Relaxed structures from a DFT study of these cases:
- solid Ti(C8H14NO2)2(NEt2)2 (C8H14NO2 has SMILES COCCN=C(C)C=C(C)[O-]); molecular crystal, hypothetical packing copied from the Zr analogue
- gaseous Ti(C8H14NO2)2(NEt2)2 (C8H14NO2 has SMILES COCCN=C(C)C=C(C)[O-]); hypothetical packing copied from the Zr analogue

They can include metastable forms, forms that only their symmetry keeps from distorting, and reference structures, such as a clean host or a free molecule. Many lattices were held, and may come from another functional.

The crystal (TiC24H48N4O4), relaxed in rev-vdW-DF2 with the lattice free:
{"group": "P2_1/c", "cell": {"a": 8.884, "b": 11.123, "c": 28.933, "beta": 107.42}, "sites": [["C", "4e", 0.0075, 0.1496, 0.0523], ["C", "4e", 0.03, 0.1996, 0.6722], ["C", "4e", 0.0301, 0.0476, 0.084], ["C", "4e", 0.0386, 0.0484, 0.3363], ["C", "4e", 0.0616, 0.1538, 0.5281], ["C", "4e", 0.092, 0.0063, 0.6468], ["C", "4e", 0.1169, 0.2307, 0.7246], ["C", "4e", 0.1312, 0.6391, 0.4932], ["C", "4e", 0.1425, 0.0379, 0.1285], ["C", "4e", 0.1502, 0.5707, 0.6601], ["C", "4e", 0.1707, 0.1479, 0.4965], ["C", "4e", 0.1768, 0.5776, 0.1262], ["C", "4e", 0.2232, 0.1375, 0.8013], ["C", "4e", 0.2503, 0.2476, 0.9372], ["C", "4e", 0.278, 0.681, 0.2694], ["C", "4e", 0.2992, 0.5495, 0.1081], ["C", "4e", 0.3604, 0.517, 0.7927], ["C", "4e", 0.3746, 0.6566, 0.9391], ["C", "4e", 0.3831, 0.645, 0.0884], ["C", "4e", 0.3857, 0.744, 0.8991], ["C", "4e", 0.4208, 0.1033, 0.0625], ["C", "4e", 0.4557, 0.6973, 0.2773], ["C", "4e", 0.4922, 0.5134, 0.588], ["C", "4e", 0.499, 0.5848, 0.7834], ["H", "4e", 0.0048, 0.2163, 0.1512], ["H", "4e", 0.0259, 0.0241, 0.2986], ["H", "4e", 0.0365, 0.1468, 0.3393], ["H", "4e", 0.0494, 0.0284, 0.9284], ["H", "4e", 0.0585, 0.1924, 0.2367], ["H", "4e", 0.0618, 0.6555, 0.9954], ["H", "4e", 0.0626, 0.6387, 0.6421], ["H", "4e", 0.0769, 0.0697, 0.5492], ["H", "4e", 0.0848, 0.6596, 0.8294], ["H", "4e", 0.0956, 0.6567, 0.5258], ["H", "4e", 0.1288, 0.544, 0.6943], ["H", "4e", 0.1403, 0.6715, 0.1244], ["H", "4e", 0.153, 0.0615, 0.4763], ["H", "4e", 0.1553, 0.0165, 0.3586], ["H", "4e", 0.1822, 0.5485, 0.4959], ["H", "4e", 0.199, 0.2182, 0.8204], ["H", "4e", 0.2079, 0.7434, 0.7495], ["H", "4e", 0.21, 0.0564, 0.8214], ["H", "4e", 0.2147, 0.1747, 0.9105], ["H", "4e", 0.2244, 0.704, 0.4926], ["H", "4e", 0.2377, 0.5983, 0.2483], ["H", "4e", 0.24, 0.2442, 0.2278], ["H", "4e", 0.2491, 0.5672, 0.7793], ["H", "4e", 0.2508, 0.6287, 0.9332], ["H", "4e", 0.2531, 0.6716, 0.3043], ["H", "4e", 0.2565, 0.167, 0.4183], ["H", "4e", 0.2691, 0.6112, 0.6698], ["H", "4e", 0.2919, 0.0933, 0.048], ["H", "4e", 0.2947, 0.1531, 0.5195], ["H", "4e", 0.2998, 0.6817, 0.3967], ["H", "4e", 0.3284, 0.7338, 0.0878], ["H", "4e", 0.3444, 0.0714, 0.2745], ["H", "4e", 0.3464, 0.1428, 0.7999], ["H", "4e", 0.3482, 0.6962, 0.8642], ["H", "4e", 0.369, 0.2273, 0.962], ["H", "4e", 0.3781, 0.0075, 0.8986], ["H", "4e", 0.3838, 0.621, 0.0515], ["H", "4e", 0.3838, 0.5025, 0.8318], ["H", "4e", 0.3949, 0.0275, 0.7046], ["H", "4e", 0.4167, 0.6985, 0.9752], ["H", "4e", 0.4466, 0.576, 0.9392], ["H", "4e", 0.4482, 0.5309, 0.6191], ["H", "4e", 0.4614, 0.5903, 0.5629], ["H", "4e", 0.4643, 0.117, 0.0305], ["H", "4e", 0.474, 0.7062, 0.241], ["H", "4e", 0.4754, 0.5974, 0.7438], ["H", "4e", 0.4835, 0.1143, 0.2064], ["H", "4e", 0.4924, 0.1504, 0.389], ["N", "4e", 0.0992, 0.2452, 0.0622], ["N", "4e", 0.1245, 0.122, 0.6506], ["N", "4e", 0.4569, 0.2071, 0.0946], ["N", "4e", 0.4684, 0.2015, 0.6924], ["O", "4e", 0.1147, 0.1274, 0.7541], ["O", "4e", 0.1367, 0.2459, 0.4628], ["O", "4e", 0.2462, 0.122, 0.1465], ["O", "4e", 0.3515, 0.06, 0.6071], ["Ti", "4e", 0.3155, 0.2225, 0.6281]]}

A free molecule (24 C, 48 H, 4 N, 4 O and 1 Ti atoms), relaxed in rev-vdW-DF2:
81
pbc="F F F"
H -0.425 2.485 -3.729
H -2.694 0.285 3.692
H -2.454 -3.471 -2.79
H -3.461 -2.902 -4.166
H -4.245 -3.422 -2.633
H 3.042 2.742 3.021
H 2.316 3.809 4.273
H 2.907 4.51 2.726
H 2.483 3.163 -2.014
H 1.858 3.038 -3.689
H 2.884 1.744 -2.993
H -3.089 -2.728 2.039
H -3.081 -2.041 3.696
H -1.68 -2.975 3.081
H -3.357 0.714 -3.458
H -2.535 2.178 -4.073
H -3.508 2.259 -2.59
H -2.597 2.428 3.937
H -2.678 3.328 2.409
H -1.174 3.343 3.359
H 0.688 -2.292 3.004
H 1.522 -1.63 4.439
H 2.465 -2.32 3.096
H 3.526 1.279 0.014
H 4.909 0.175 0.263
H 4.091 0.898 1.667
H 1.689 -4.151 -2.029
H 1.636 -4.876 -0.408
H 2.623 -3.418 -0.696
H 2.217 -0.571 -2.886
H 2.441 -2.323 -3.073
H 1.631 -1.389 -4.36
H -2.267 -2.054 -0.895
H -4.046 -1.841 -0.72
H 1.462 4.121 0.735
H 1.788 2.374 1.027
H 0.714 0.225 2.989
H 2.478 0.219 3.066
H 2.84 -1.083 -0.346
H 3.433 -1.538 1.263
H -0.455 -3.615 -0.841
H 0.447 -2.955 0.534
H -0.294 -0.902 -2.942
H -0.059 -2.653 -2.974
H -3.772 0.594 -1.257
H -2.984 0.083 0.242
H -0.984 3.675 1.141
H -0.314 2.875 -0.286
O -3.29 -1.558 -2.644
O 1.102 3.448 2.678
O 1.092 1.054 -1.156
O -1.094 -1.186 1.194
C -0.359 1.874 -2.829
C -2.054 0.237 2.811
C 0.877 1.762 -2.233
C -1.835 -1.003 2.251
C -1.581 1.284 -2.355
C -1.542 1.481 2.31
N 1.643 -0.412 1.222
N 0.423 -1.72 -1.143
N -1.628 0.517 -1.286
N -0.729 1.548 1.274
C -3.366 -2.91 -3.072
C 2.412 3.635 3.193
C 2.086 2.473 -2.777
C -2.465 -2.249 2.812
C -2.815 1.625 -3.168
C -2.021 2.716 3.049
C 1.57 -1.728 3.342
C 3.927 0.483 0.66
C 1.678 -3.919 -0.954
C 1.751 -1.49 -3.268
C -3.135 -1.455 -1.228
C 1.109 3.211 1.268
C 1.603 -0.345 2.678
C 2.967 -0.713 0.683
C 0.47 -3.057 -0.561
C 0.383 -1.704 -2.603
C -2.932 0.006 -0.854
C -0.303 2.873 0.814
Ti 0.118 -0.171 0.025

A free molecule (24 C, 48 H, 4 N, 4 O and 1 Ti atoms), relaxed in rev-vdW-DF2:
81
pbc="F F F"
H -0.299 2.596 -3.675
H -2.519 0.239 3.733
H -4.426 -3.078 -2.74
H -2.657 -3.159 -3.052
H -3.756 -2.45 -4.286
H 3.236 2.577 3.041
H 2.559 3.654 4.311
H 3.159 4.352 2.766
H 2.688 3.07 -2.04
H 2.015 3.002 -3.699
H 2.985 1.643 -3.045
H -1.599 -3.037 3.017
H -3.045 -2.712 2.047
H -2.939 -2.073 3.718
H -3.334 1.033 -3.351
H -2.44 2.474 -3.921
H -3.344 2.533 -2.395
H -2.464 3.309 2.512
H -0.946 3.271 3.438
H -2.379 2.374 4.019
H 0.771 -2.404 2.901
H 1.636 -1.795 4.342
H 2.549 -2.473 2.973
H 3.613 1.174 -0.087
H 4.991 0.059 0.132
H 4.205 0.783 1.553
H -1.194 -3.607 0.038
H -0.092 -4.987 -0.231
H -0.839 -4.168 -1.622
H 2.34 -0.725 -2.964
H 2.397 -2.502 -3.073
H 1.697 -1.557 -4.41
H -2.314 -1.921 -1.044
H -4.065 -1.635 -0.738
H 1.674 4.04 0.786
H 1.956 2.282 1.052
H 0.856 0.113 2.953
H 2.622 0.062 2.996
H 2.903 -1.185 -0.439
H 3.521 -1.64 1.161
H 1.176 -2.918 0.357
H 1.596 -3.505 -1.265
H -0.178 -0.796 -2.967
H -0.138 -2.56 -3.046
H -3.669 0.826 -1.131
H -2.857 0.157 0.292
H -0.781 3.65 1.221
H -0.145 2.863 -0.231
O -3.415 -1.244 -2.682
O 1.318 3.353 2.724
O 1.202 1.027 -1.174
O -1.01 -1.22 1.17
C -0.243 1.957 -2.794
C -1.899 0.197 2.838
C 1.002 1.761 -2.233
C -1.721 -1.037 2.248
C -1.48 1.425 -2.297
C -1.37 1.441 2.355
N 1.738 -0.502 1.154
N 0.468 -1.717 -1.198
N -1.537 0.609 -1.264
N -0.574 1.515 1.307
C -3.57 -2.553 -3.209
C 2.639 3.489 3.228
C 2.235 2.412 -2.8
C -2.369 -2.277 2.803
C -2.72 1.889 -3.037
C -1.811 2.669 3.129
C 1.669 -1.869 3.243
C 4.019 0.374 0.547
C -0.409 -4.005 -0.621
C 1.793 -1.613 -3.313
C -3.167 -1.258 -1.274
C 1.302 3.134 1.312
C 1.725 -0.47 2.612
C 3.05 -0.815 0.588
C 0.784 -3.042 -0.666
C 0.407 -1.675 -2.655
C -2.855 0.156 -0.809
C -0.123 2.839 0.869
Ti 0.194 -0.196 -0.004
